Computed values

Q: What does r2SCAN+rVV10 with HSE06 band edges give for a BaSiF6(11-20)/BaGeF6(11-20) junction?
A: The VBO (BaSiF6 − BaGeF6) is 0.0454 eV and the CBO (BaSiF6 − BaGeF6) is 1.81 eV.

Q: What does r2SCAN+rVV10 give for a bilayer with GaSe on top of MoO3 (remark: unreliable, as it has next to no gap)?
A: The binding energy E_b is 9.50 meV/Å² and the d_int is 3.08 Å.

Q: What does r2SCAN+rVV10 with HSE06 band edges give for a B6As(0001)/hexagonal MoTe2(0001) junction?
A: The VBO (B6As − MoTe2) is -1.66 eV and the CBO (B6As − MoTe2) is 0.524 eV.

Task: estimate the r2SCAN+rVV10 result for the Pt(110)/tetragonal BaTiO3(110) interface, lattice match 2.
Answer: minimum interfacial distance 1.99 Å and interface dipole potential 1.07 eV

Q: What does r2SCAN+rVV10 give for the tetragonal HfO2(001)/Ca2Ta2O7(110) interface, lattice match 2?
A: The ideal work of separation (W_sep) is 1.22 J m-2, the minimum interfacial distance is 2.03 Å and the interface dipole potential is 1.54 eV.

Q: What does r2SCAN+rVV10 with HSE06 band edges give for a CuAl2(110) contact to BaMg2Sb2(0001) (remark: this method failed a lab check: a barrier's change between two metals on one substrate)?
A: The Φ_Bn is 0.643 eV and the Φ_Bp is 0.523 eV.

Task: estimate the HSE06+SOC result for GaAs/In0.25Al0.0625Ga0.6875As0.5P0.5 on GaAs(001).
Answer: CBO (In0.25Al0.0625Ga0.6875As0.5P0.5 − GaAs) 0.107 eV, VBO (GaAs − In0.25Al0.0625Ga0.6875As0.5P0.5) 0.218 eV, computed E_g(GaAs) 1.30 eV and computed E_g(In0.25Al0.0625Ga0.6875As0.5P0.5) 1.63 eV

Q: What does HSE06+SOC give for the interface of AlGaAs (43.75% Al) with AlAs, strained to GaAs (001)?
A: The CBO (AlAs − Al0.4375Ga0.5625As) is -0.279 eV, the VBO (Al0.4375Ga0.5625As − AlAs) is 0.335 eV, the computed E_g(Al0.4375Ga0.5625As) is 1.92 eV and the computed E_g(AlAs) is 1.97 eV.

Q: What does an optimally tuned hybrid with spin-orbit coupling give for fergusonite LuNbO4 in C2/c?
A: The computed band gap E_g is 5.8 eV.

Task: estimate the r2SCAN+rVV10 result for the ZrIr3(100)/PtSb(10-10) interface.
Answer: ideal work of separation (W_sep) 2.97 J m-2, minimum interfacial distance 2.55 Å and contact potential difference Φ(ZrIr3) − Φ(PtSb) 0.510 eV

Q: What does r2SCAN+rVV10 give for Rh(001)/MoO3(100)?
A: The metal–substrate distance is 1.67 Å.

Q: What does r2SCAN+rVV10 give for the LaLuO3(001)/BaSnO3(110) interface, lattice match 2?
A: The ideal work of separation (W_sep) is 3.00 J m-2, the minimum interfacial distance is 2.08 Å and the interface dipole potential is -0.516 eV.

Task: estimate the r2SCAN+rVV10 result for the GaAs(111)B/ZrSe2(0001) interface.
Answer: ideal work of separation (W_sep) 0.494 J m-2, minimum interfacial distance 2.42 Å and interface dipole potential -0.627 eV

Q: What does r2SCAN+rVV10 with HSE06 band edges give for Pnma SrCaSn(100) on P3221 SiO2(10-10)?
A: The VBO (SrCaSn − SiO2) is 5.25 eV and the CBO (SrCaSn − SiO2) is -2.00 eV.

Task: estimate the r2SCAN+rVV10 with HSE06 band edges result for a NaBr(100)/cubic GeTe(100) junction.
Answer: VBO (NaBr − GeTe) -2.95 eV and CBO (NaBr − GeTe) 2.10 eV

Task: estimate the r2SCAN+rVV10 with HSE06 band edges result for a Cs2P3(100)/InP(110) junction.
Answer: VBO (Cs2P3 − InP) 1.18 eV and CBO (Cs2P3 − InP) 1.19 eV

Task: estimate the r2SCAN+rVV10 result for the Al(100)/NbRh3(100) interface, lattice match 2.
Answer: ideal work of separation (W_sep) 6.04 J m-2, minimum interfacial distance 2.52 Å and contact potential difference Φ(Al) − Φ(NbRh3) -0.384 eV

Task: estimate the r2SCAN+rVV10 with HSE06 band edges result for Fd-3m YRh2(100) on P4/nmm WO3(001) (remark: this method failed a lab check: a barrier's change between two metals on one substrate).
Answer: Φ_Bn -0.825 eV and Φ_Bp 2.49 eV

Task: estimate the r2SCAN+rVV10 with HSE06 band edges result for a ZnO(11-20)/InPO4(011) junction.
Answer: VBO (ZnO − InPO4) 1.65 eV and CBO (ZnO − InPO4) -0.361 eV

Q: What does r2SCAN+rVV10 with HSE06 band edges give for F-43m InP(110) on R-3m SrZrN2(10-14)?
A: The VBO (InP − SrZrN2) is -0.351 eV and the CBO (InP − SrZrN2) is -0.117 eV.

Q: What does r2SCAN+rVV10 give for the GaS(0001)/hexagonal MoTe2(0001) interface, lattice match 2?
A: The ideal work of separation (W_sep) is 0.248 J m-2, the minimum interfacial distance is 3.67 Å and the interface dipole potential is -0.0297 eV.

Task: estimate the r2SCAN+rVV10 result for P4/nmm CuMnAs(001) on P63/mmc Tl(10-10).
Answer: ideal work of separation (W_sep) 1.84 J m-2, minimum interfacial distance 2.72 Å and contact potential difference Φ(CuMnAs) − Φ(Tl) 1.01 eV

Q: What does r2SCAN+rVV10 give for the Bi2OS2(001)/InSb(110) interface?
A: The ideal work of separation (W_sep) is 0.259 J m-2, the minimum interfacial distance is 3.56 Å and the interface dipole potential is 0.143 eV.

Q: What does r2SCAN+rVV10 with HSE06 band edges give for R3m ZrCl2(0001) on Fd-3m Ge(111)?
A: The VBO (ZrCl2 − Ge) is -0.426 eV and the CBO (ZrCl2 − Ge) is 0.271 eV.

Q: What does r2SCAN+rVV10 give for the Ti5Si3(10-10)/Bi4Ge3O12(110) interface (remark: this method failed a lab check: work of separation)?
A: The ideal work of separation (W_sep) is 3.44 J m-2.

Q: What does r2SCAN+rVV10 give for the Ni2Si(100)/Ru(10-11) interface?
A: The ideal work of separation (W_sep) is 4.58 J m-2, the minimum interfacial distance is 2.28 Å and the contact potential difference Φ(Ni2Si) − Φ(Ru) is -0.410 eV.

Q: What does r²SCAN give for L12 Al3Y (111)?
A: The surface energy is 1.3 J m-2.

Task: estimate the r2SCAN+rVV10 with HSE06 band edges result for P42/mnm MgF2(110) on P-4m2 InGaAs2(100) [zincblende (110)].
Answer: VBO (MgF2 − InGaAs2) -6.44 eV and CBO (MgF2 − InGaAs2) 2.63 eV

Q: What does r2SCAN+rVV10 with HSE06 band edges give for a Co2MnSi(110) contact to perovskite CaSnO3(001), lattice match 2 (remark: this method failed a lab check: a barrier's change between two metals on one substrate)?
A: The Φ_Bn is 0.662 eV and the Φ_Bp is 3.55 eV.

Q: What does r2SCAN+rVV10 give for I4/mmm In(101) on Im-3m Cr(110), fit 4?
A: The ideal work of separation (W_sep) is 2.57 J m-2, the minimum interfacial distance is 2.77 Å and the contact potential difference Φ(In) − Φ(Cr) is -0.858 eV.

Task: estimate the r2SCAN+rVV10 result for the CuFeO2(01-12)/ZnIn2Se4(100) interface.
Answer: ideal work of separation (W_sep) 0.303 J m-2, minimum interfacial distance 2.27 Å and interface dipole potential 0.0104 eV

Task: estimate the r2SCAN+rVV10 with HSE06 band edges result for a cubic CdS(110)/ZrOS(110) junction.
Answer: VBO (CdS − ZrOS) 0.513 eV and CBO (CdS − ZrOS) -0.859 eV